[DFT-PBEsol] rubidium strontium cadmium phosphide (Rb2SrCdP2) (P-4m2): heat of formation = -0.54 eV atom⁻¹
[PET-OMat-S (machine-learned potential)] C14H10N2 (P21/c) (remark: doubtful: it includes the strain energy of another functional's geometry): heat of formation = -0.04 eV atom⁻¹
[r2SCAN+D3(BJ)] ruthenium gallium fluoride (RuGaF6) (R-3): heat of formation = -2.35 eV atom⁻¹
[hybrid DFT (HSE06)] La-Au-Pb compound La4Au3Pb (Pmm2): heat of formation = -0.79 eV atom⁻¹
[r2SCAN+D3(BJ)] Ta2BSe2 (R-3m): heat of formation = -0.90 eV atom⁻¹
[SevenNet-0 (machine-learned potential)] ordered Zr0.5Hf0.5O2 (Pmmm): heat of formation = -3.45 eV atom⁻¹
[hybrid DFT (HSE06)] Zn6STe5 (P3m1): heat of formation = -0.62 eV atom⁻¹
[DFT (LDA)] sodium selenate (Na2SeO4) (Cmcm) (remark: doubtful: it includes the strain energy of another functional's geometry): heat of formation = -1.55 eV atom⁻¹; vs measured: Na2SeO4 (Fddd): formation enthalpy -1.6 eV/atom (298 K)
[hybrid DFT (HSE06)] Ga6As5Sb (Pm) (remark: doubtful: it includes the strain energy of another functional's geometry): heat of formation = -0.42 eV atom⁻¹
[DFT-PBEsol] ordered Ba0.5Sr0.5CoO3 (P4/mmm), initialized in the P4/m phase: heat of formation = -1.73 eV atom⁻¹
[DFT (r2SCAN)] barium zinc manganese oxide (BaZnMnO4) (Fmm2): heat of formation = -1.97 eV atom⁻¹
[PET-OMat-S (machine-learned potential)] Pt-Li compound Pt7Li3 (C2/m): heat of formation = -0.43 eV atom⁻¹